Calculated properties

monoclinic K2NpSnCl8 (P2/m) by r²SCAN+U → Bader volume averaged over K sites 21.9 Å3, Bader volume averaged over Np sites 18.6 Å3, Bader volume averaged over Sn sites 24.0 Å3, Bader volume averaged over Cl sites 37.0 Å3
hexagonal Y2WIr3 (P63/mmc) by r²SCAN → Bader volume averaged over Y sites 14.0 Å3, Bader volume averaged over W sites 16.8 Å3, Bader volume averaged over Ir sites 21.6 Å3